tetragonal AlNaO4Si (space group I-4) by r2SCAN => calculated minimum direct energy gap 5.686 eV